DFT results

Si dangling bond bonded to two C atoms and one N atom near the interface between nitrided SiO₂ and 4H-SiC(112̄0), 0.6 Å into the 4H-SiC from interface 1, total charge 0, reaction: Si• + H2O → Si-OH + H by r²SCAN+rVV10 (remark: one path at one site in one model; an end point may not be fully relaxed; not checked against measurements) => E_IS − E(DB⁰) − E(H₂O, gas) -0.20 eV